* hexagonal CePt2Al3 in P6/mmm, on the lattice of CeNi2Al3: PBEsol DOS within ~0.2 eV of EF 0.788 states/eV per atom
* K2Na2PoS in P4/nmm: HSE06 (remark: without LO-TO splitting) maximum zone-center phonon frequency (no LO-TO splitting) 236 1/cm
* tetragonal Hf3Mn3Ru4Ir2 in P4/mmm: SevenNet-l3i5 (machine-learned potential) formation energy from the elements -0.44 eV per atom
* cubic Ba2IrC6 in Fm-3m: SCAN DOS within ~0.2 eV of EF 0.931 states/eV per atom
* cubic KCdF3, on the lattice of RbCdF3: evGW0@r²SCAN computed band gap Eg 6.75 eV
* tetragonal NiCo3 in P4/mmm: PBEsol+DMFT computed band gap Eg 0.00 eV
* orthorhombic ordered Sr0.5Ca0.5AuIn4 in Pmm2: optB88-vdW computed band gap Eg 0.00 eV
* trigonal ordered In2.5Al0.5N2P in P3m1: PBEsol mean atomic volume 17.5 Å³/atom
* tetragonal Sc2Ni9Ga in P4/mmm: PBEsol bulk modulus 178 GPa
* rhombohedral ordered Cd0.8Hg0.2S0.2Te0.8 in R3m: PET-OMAD-S (machine-learned potential) bulk modulus 42 GPa
* orthorhombic Co5Ga6 in Immm, -2% uniaxial strain along [100]: r²SCAN (remark: doubtful: the average over energy may be far from the value at the Fermi level itself, and can even change the other way) DOS within ~0.4 eV of EF 0.477 states/eV per atom
* rhombohedral MgAuCl3 in R-3: r²SCAN (remark: doubtful: it relaxed to a cell whose proportions differ from the given one's by over 8%) reciprocal of the direction-averaged inverse hole effective mass 7.827 m_e
* orthorhombic ordered InAs0.375Sb0.625 in C222, -2.4% uniaxial strain along [100], other dimensions held: r²SCAN nearest-neighbor distance averaged over all atoms 2.917 Å, smallest first-neighbour distance of arsenic 2.802 Å, longest As–neighbour distance in the first coordination sphere 3.139 Å
* FePt2Ni in P4/mmm, +0.75% biaxial strain in the (001) plane: EAM (force field) mean atomic volume 12.7 Å³/atom
* orthorhombic TaMoRuIr5 in Pmm2: r²SCAN a 3.871 Å, unit cell dimension b 3.896 Å, lattice parameter c 7.756 Å, density ρ 19.01 g/cc, nearest-neighbor distance averaged over all atoms 2.711 Å
* Ba2NiF6 in P-3m1: rSCAN computed band gap Eg 3.36 eV
* monoclinic Y4N2STe2 in C2/m, -0.8% uniaxial strain along [001]: HSE06 computed minimum direct energy gap 1.774 eV, strain energy per atom 0.255 meV per atom, applied uniaxial stress (σ > 0 for tension) -0.360 GPa
* CaAgBi in P4/nmm: PBEsol formation energy from the elements -0.57 eV per atom
* tetragonal BaNiPdP4 in I-4m2, -1.5% uniaxial strain along [100], other dimensions held: MS0 DOS within ~0.2 eV of EF 0.330 states/eV per atom
* triclinic C10H7Cl2NO3S in P-1: HSE06+D3 density ρ 1.627 g/cc, nearest-neighbor distance averaged over all atoms 1.254 Å, a 4.735 Å, unit cell dimension b 7.181 Å, lattice parameter c 18.32 Å, average distance from the Cl site to its first coordination shell 1.679 Å
* Ni2AgSb in P4/mmm: PBEsol DOS within ~0.2 eV of EF 0.692 states/eV per atom, average Fermi velocity 4.239 10⁵ m/s, Voigt–Reuss–Hill shear modulus 35.60 GPa, Hill Young's modulus EH 99.07 GPa, elastic modulus C11 228.9 GPa, elastic modulus C12 82.90 GPa
* Gd2Fe2O3Se2 in I4/mmm: HSE06 largest single-site spin moment (m_max) 6.869 μ_B
* hexagonal Te2Se in P63mc, +3% uniaxial strain along [0001], other dimensions held: HSE06+D3 computed minimum direct energy gap 0.999 eV, strain energy per atom 1.423 meV per atom, applied uniaxial stress (σ > 0 for tension) 0.526 GPa
* hexagonal YCl3 in P63/m: evGW0@r²SCAN computed band gap Eg 6.77 eV